crystal & symmetry & system & functional & remark & electronic density of states near the Fermi level (within about 0.2 eV) [states/eV per atom] \\
\hline
TiCoSi & Pnma & (100) surface, 12.1 Å film & r²SCAN & - & 0.828 \\
rock-salt scandium bismuthide & - & (001)-oriented surface, 5.9 Å film & MS2 & doubtful & 0.155 \\